crystal; space group; case; method; remark; result
InPS4; I-4; Sn on In's site; r2SCAN with HSE06 band edges; further charges may be stable; "E(-1/+1) - E_VBM 1.85 eV; E_CBM - E(-1/+1) 1.64 eV"
CsTmS2; R-3m; interstitial Cs; hybrid DFT (HSE06); 4f levels left out; "E(0/+1) - E_VBM 2.95 eV; E_CBM - E(0/+1) 0.05 eV"